First-principles data

At the rev-vdW-DF2//r2SCAN+rVV10 level, the etch step (*Si)3Si(CH3) + HCl(g) → (*Si)2SiCl(CH3) + *SiH (HCl breaking the Si-Si back bond) on Si(111), with one H on each top Si atom (1.15 nm² cell) (remark: not checked against measurements) shows an energy of adsorption before reaction (negative = favourable) of -0.16 eV and an E_rxn (product minus isolated reactants) of 0.24 eV. At the HSE06-D3(BJ)//r2SCAN+rVV10 level, the etch step (*N)2(*NH)SiF + HF(g) → (*N)2SiF2···*NH2 (HF adding across the Si-N back bond (to *NH)) on (0001) surface of β-Si3N4 with 6.0 NH2 nm⁻² and 6.0 NH nm⁻² (1.50 nm^2 surface supercell) (remark: not checked against measurements) shows an adsorption energy of the reactant in the initial state, negative when bound of -0.71 eV, an energy change from the separated reactants to the product of 0.27 eV and a best-site reaction energy, ΔEr, with the separated reactants as the zero of energy of 0.20 eV.